DFT results

crystal & space group & case & theory & remark & result \\
\hline
MgZn$_{2}$O$_{3}$ & Cm & 50% unlike-species pairs, Cm ordering & PBE & doubtful: it includes the strain energy of another functional's geometry & energy measured from that of the Cm ordering with an unlike-pair fraction of 44% 0.248 meV per atom \\
Ca$_{3}$Zn$_{6}$As$_{3}$BiP$_{2}$ & P31m & - & PET-OMAD-S+D3(BJ) (machine-learned potential) & - & mean atomic volume 19.8 A^3/atom \\
Pr$_{2}$CN$_{2}$O$_{2}$ & P$\bar{3}$m1 & +1.5% axial strain in the [11$\bar{2}$0] direction & r2SCAN & - & magnetic moment 0.57 Bohr magnetons per atom \\
Cd$_{5}$ZnS$_{2}$Se$_{4}$ & P3m1 & - & PBE & - & computed electronic band gap 0.69 eV \\
BiSbS3 & R3m & - & PET-MAD-S 1.6+D3(BJ) (machine-learned potential) & - & second-order elastic constant C$_{44}$ 21.34 GPa \\
HfGeO$_{4}$ (hafnium germanate) & P$\bar{4}$m2 & - & SCAN & doubtful & hole effective mass (harmonic mean over directions) 1.626 m_e \\
GeTi$_{3}$C$_{3}$Sn & Pm & - & PBEsol & - & computed electronic band gap 0.00 eV \\
Mg2CdZnSe4 & Pm & +1% uniaxial strain along [100] & PET-MAD-S 1.6 (machine-learned potential) & - & E(ε) − E(0) 0.546 meV per atom; uniaxial stress (+ tensile, − compressive) 0.675 GPa \\
Ga$_{2}$AlN$_{3}$ & P3m1 & shear strain of +4.5% between the [1$\bar{1}$00] and [0001] directions & GLLB-SC & - & electron effective mass 0.21 m_e \\
LiGaS$_{2}$ (lithium gallium disulfide) & P2$_{1}$ & +2.4% axial strain in the [100] direction & PET-OMAD-S (machine-learned potential) & - & E(ε) − E(0) 2.007 meV per atom; uniaxial stress (+ tensile, − compressive) 1.333 GPa \\
HfSnTe4 & P-3m1 & - & PBE+D3(BJ) & - & average DOS within approximately ±0.2 eV of the Fermi level 0.342 states/eV per atom \\
MoAg & R$\bar{3}$m & - & PBE & doubtful: it includes the strain energy of another functional's geometry & energy relative to the P21/m phase 113.5 meV per atom \\